Task: estimate the r²SCAN result for the (201) facet of Si4 Ti5 (P4₁2₁2, tetragonal).
Answer: electron work function 4.18 eV

Task: estimate the r²SCAN result for the (101̄7) facet of Ag5 In1 Mg4 (R3̄m, rhombohedral).
Answer: electron work function 4.02 eV